* W segregated at the Σ9 (221)[1-10] symmetric tilt grain boundary in bcc Mo, substituting on the most compressed Mo site, one solute atom per 0.89 nm²: r²SCAN (remark: this method missed its lab check) segregation energy from a substitutional site in bulk Mo (negative if bound) 0.19 eV
* Mg at the Mo/α-Al2O3 coincidence phase boundary, (110) plane of Mo against the Al-terminated (0001) plane of α-Al2O3, substituting on the most open Mo site, one solute atom per 0.77 nm², matched at 11:4 surface cells, rotated by 7.1°, Al2O3 strained by 2.4% and -3.9%: r²SCAN (remark: not checked against measurements; an idealized interface, with no sites tried inside the Al2O3; the cell's two interfaces act on each other across the thin layer) segregation energy from a substitutional site in bulk Mo (negative if bound) -0.20 eV
* P segregant at the N-terminated Mo(110)/TiN(111) coincidence interface, substituting on the most compressed Mo site, one solute atom per 0.98 nm², matched at 14:13 surface cells, rotated by 0.8°, TiN strained by 0.2% and -2.7%: r²SCAN (remark: not checked against measurements; an idealized interface, with no sites tried inside the TiN) segregation energy from a substitutional site in bulk Mo (negative if bound) 1.08 eV
* Cl at the Mo/TaN coincidence phase boundary, (110) plane of Mo against the Ta-terminated (0001) plane of WC-type TaN, one solute atom per 1.05 nm², matched at 15:14 surface cells, rotated by 0.4°, TaN strained by 1.4% and -0.7%: r²SCAN (remark: not checked against measurements; an idealized interface, with no sites tried inside the TaN) segregation energy from a substitutional site in bulk Mo (negative if bound) (most stable site) -0.66 eV